First-principles data

r2SCAN+U gives Nb7V8AsO32 (space group P1) a density of 5.35 g/cm³ and an energy above competing phases of 42 meV/atom. r2SCAN gives CaMgGaTaO6 (space group Pc) a theoretical band gap of 4.73 eV. the study of adsorption in HSE06 (starting from r2SCAN+rVV10's structures) predicts that the (010) surface of Sr4SiTeSe (space group Cc) has an adsorption energy of H by HSE06 of -0.39 eV. r2SCAN gives Fe5Al6 (space group Immm) a magnetic moment of 0.00 μB/atom. r2SCAN+rVV10 predicts that a (230) slab of Mg2SnSiN4 (space group Pc) (remark: may be polar) has a surface energy of 2.26 J/m2. r2SCAN gives NiPt2Be3 (space group P-3m1) a shear modulus of 39 GPa and a Young's modulus of 111 GPa. r2SCAN gives TlPb3HfNb3O13 (space group R3) a density of 8.03 g/cm³ and a cohesive energy of 5.98 eV/atom. r2SCAN predicts that a dilute O impurity in Tb4Zr2N5 (space group P-3m1) has a heat of solution of O on N's site of -7.32 eV, a heat of solution of O on N's site at saturation of -0.39 eV and a change of volume by one atom of O on N's site of -2.4 Å³.